DFT results

a-TiO$_2$ slab with 4.1 surface OH per nm², reaction O-H* + HfCpCl3 → O-Hf(C5H5)Cl2* + HCl (HfCpCl3 = trichloro(cyclopentadienyl)hafnium), 1.46 nm² cell | ωB97M-V//r²SCAN+rVV10 (remark: r2SCAN+rVV10 missed its lab check on barriers; one patch of a glass that a learned potential made) | activation barrier (from the adsorbed state): 0.79 eV | transition-state energy (relative to the separated reactants): -1.15 eV
a-Si$_3$N$_4$ with 4.3 NH$_2$/nm² and 4.3 NH/nm², reaction NH2* + imidazole → N2C3H3* + NH3, 1.16 nm² cell | r²SCAN+rVV10 (remark: this method missed its lab check on barriers; its edge-sharing tetrahedra may be unusually reactive; one patch of a glass that a learned potential made; other bonds change too; the slab has a lower form) | activation barrier (from the adsorbed state): 1.68 eV | transition-state energy (relative to the separated reactants): 0.72 eV
hydroxylated ZrO$_2$(-111) in the monoclinic phase, with 4.5 bridging OH/nm², reaction aniline → NHPh* + H* (by N-H scission), 1.33 nm² cell | HSE06-D3(BJ)//r²SCAN+rVV10 (remark: r2SCAN+rVV10 missed its lab check on barriers; includes a rearrangement of the surface) | activation barrier (from the adsorbed state): 0.92 eV
clean TiN(100) surface, reaction [C5H4N]* + MoCl5 → Cl* + [C5H4N]MoCl4* at a full inhibitor layer of pyridine (bound by pyridine → C5H4N* + ½ H2; 4.5 per nm²), 1.78 nm² cell | r²SCAN+rVV10 (remark: not checked against measurements; a structure isn't fully relaxed; from a constrained structure, not a true saddle; its electronic state is in doubt; the adsorbed precursor is ionized, so this holds only at about one per cell) | activation barrier (from the adsorbed state): 3.64 eV